Computed values

compound  space group  theory  remark  result
TmAl3C3  P63/mmc  DFT-r2SCAN  4f levels left out  slope of E_g versus pressure -9.9 meV/GPa; theoretical V(dE_g/dV) 1.71 eV; theoretical dE_g^dir/d ln V 1.29 eV; bulk modulus B 172 GPa
BaAgSb  P-6m2  r2SCAN+rVV10  -  slope of E_g versus pressure -22.8 meV/GPa; theoretical V(dE_g/dV) 1.00 eV; theoretical dE_g^dir/d ln V -0.72 eV; bulk modulus B 43.8 GPa
monoclinic Na₂C₃O₂  C2/c, #15  DFT-r2SCAN  -  slope of E_g versus pressure -24.1 meV/GPa; theoretical V(dE_g/dV) 0.84 eV; theoretical dE_g^dir/d ln V 0.69 eV; bulk modulus B 34.9 GPa
tetragonal Sr₂TiO₃F₂  P4/nmm, #129  DFT-r2SCAN  -  slope of E_g versus pressure 28.1 meV/GPa; theoretical V(dE_g/dV) -2.74 eV; theoretical dE_g^dir/d ln V -2.55 eV; bulk modulus B 97.7 GPa
monoclinic AgIrS₂  P2₁/m, #11  DFT-r2SCAN  -  slope of E_g versus pressure 8.0 meV/GPa; theoretical V(dE_g/dV) -0.85 eV; theoretical dE_g^dir/d ln V -0.05 eV; bulk modulus B 106 GPa
cubic Sr₁₀Al₂ClF₂₅  Fd3̄m, #227  DFT-r2SCAN  -  slope of E_g versus pressure 96.6 meV/GPa; theoretical V(dE_g/dV) -7.26 eV; theoretical dE_g^dir/d ln V -7.25 eV; bulk modulus B 75.1 GPa
cubic BaSrYSbO₆  F4̄3m, #216  DFT-r2SCAN  -  slope of E_g versus pressure 73.7 meV/GPa; theoretical V(dE_g/dV) -10.7 eV; theoretical dE_g^dir/d ln V -10.7 eV; bulk modulus B 146 GPa
KHCl2  I4/mcm  r2SCAN+rVV10  -  slope of E_g versus pressure 214 meV/GPa; theoretical V(dE_g/dV) -3.88 eV; theoretical dE_g^dir/d ln V -3.83 eV; bulk modulus B 18.1 GPa
tetragonal CaZnF₄  I4₁/a, #88  DFT-r2SCAN  -  slope of E_g versus pressure 53.8 meV/GPa; theoretical V(dE_g/dV) -4.18 eV; theoretical dE_g^dir/d ln V -4.27 eV; bulk modulus B 77.8 GPa
monoclinic RbAlBP₂O₈(OH)  P2₁/c, #14  DFT-r2SCAN  -  slope of E_g versus pressure 119 meV/GPa; theoretical V(dE_g/dV) -5.54 eV; theoretical dE_g^dir/d ln V -5.68 eV; bulk modulus B 46.4 GPa
rhombohedral BaSiF  R3̄m, #166  DFT-r2SCAN  -  slope of E_g versus pressure -43.5 meV/GPa; theoretical V(dE_g/dV) 2.43 eV; theoretical dE_g^dir/d ln V -3.05 eV; bulk modulus B 55.9 GPa
monoclinic C₄H₈N₁₀O₄  P2₁/c, #14  r2SCAN+rVV10  -  slope of E_g versus pressure -28.8 meV/GPa; theoretical V(dE_g/dV) 0.50 eV; theoretical dE_g^dir/d ln V 0.50 eV; bulk modulus B 17.2 GPa
orthorhombic ZnGaON  Pca2₁, #29  DFT-r2SCAN  -  slope of E_g versus pressure 24.2 meV/GPa; theoretical V(dE_g/dV) -4.12 eV; theoretical dE_g^dir/d ln V -4.12 eV; bulk modulus B 170 GPa
orthorhombic C₄H₁₄F₅InN₂  Ibam, #72  r2SCAN+rVV10  -  slope of E_g versus pressure -13.1 meV/GPa; theoretical V(dE_g/dV) 0.38 eV; theoretical dE_g^dir/d ln V 0.11 eV; bulk modulus B 29.0 GPa
rhombohedral Cs₂Rb₂CdP₂  R3̄m, #166  r2SCAN+rVV10  -  slope of E_g versus pressure 104 meV/GPa; theoretical V(dE_g/dV) -1.65 eV; theoretical dE_g^dir/d ln V -2.42 eV; bulk modulus B 15.8 GPa
trigonal Ag₂Zr(PO₄)₂  P3̄, #147  DFT-r2SCAN  -  slope of E_g versus pressure 24.0 meV/GPa; theoretical V(dE_g/dV) -1.64 eV; theoretical dE_g^dir/d ln V -1.93 eV; bulk modulus B 68.3 GPa
tetragonal TmAgS₂  I4₁md, #109  DFT-r2SCAN  4f levels left out  slope of E_g versus pressure 9.9 meV/GPa; theoretical V(dE_g/dV) -0.69 eV; bulk modulus B 69.9 GPa
CoTeO4  P21/c  r2SCAN+U  -  slope of E_g versus pressure 9.4 meV/GPa; theoretical V(dE_g/dV) -1.45 eV; theoretical dE_g^dir/d ln V -1.72 eV; log-log slope of magnetic moment versus volume 0.05; bulk modulus B 155 GPa
C24H24MnN6O4  P-1  r2SCAN+rVV10  -  slope of E_g versus pressure -16.1 meV/GPa; theoretical V(dE_g/dV) 0.24 eV; theoretical dE_g^dir/d ln V 0.12 eV; log-log slope of magnetic moment versus volume 0.00; bulk modulus B 15.2 GPa
monoclinic Ca₂TaMoO₆  P2₁/m, #11  r2SCAN+U  -  slope of E_g versus pressure -12.6 meV/GPa; theoretical V(dE_g/dV) 2.15 eV; log-log slope of magnetic moment versus volume 0.22; bulk modulus B 171 GPa
tetragonal SrSe₂  I4/mcm, #140  r2SCAN+rVV10  -  slope of E_g versus pressure -7.0 meV/GPa; theoretical V(dE_g/dV) 0.33 eV; theoretical dE_g^dir/d ln V -0.97 eV; bulk modulus B 47.1 GPa
tetragonal AgBiCr₂O₈  I4̄, #82  DFT-r2SCAN  -  slope of E_g versus pressure -13.4 meV/GPa; theoretical V(dE_g/dV) 1.31 eV; theoretical dE_g^dir/d ln V 1.26 eV; bulk modulus B 97.6 GPa
triclinic K₄SnSb₂F₁₄  P1̄, #2  DFT-r2SCAN  -  slope of E_g versus pressure -37.5 meV/GPa; theoretical V(dE_g/dV) 1.02 eV; theoretical dE_g^dir/d ln V 1.02 eV; bulk modulus B 27.3 GPa
cubic Tl₂SnCl₆  Fm3̄m, #225  r2SCAN+rVV10  -  slope of E_g versus pressure -129 meV/GPa; theoretical V(dE_g/dV) 2.95 eV; theoretical dE_g^dir/d ln V 1.44 eV; bulk modulus B 22.9 GPa